Formula	Symmetry	Case	Functional	Result
BaPdAgCd	No. 160	using the BaPdAgIn cell parameters	WC	computed band gap 0.00 eV
AlBN$_{2}$	No. 156	under 2 GPa pressure	DFT (r2SCAN)	cell length a 2.850 Å; unit cell dimension c 4.639 Å; density 3.350 g/cm3; average nearest-neighbor distance 1.638 Å; distance from boron to the closest atom in its first coordination shell 1.516 Å; d$_{max}$ from B to its first coordination shell 1.516 Å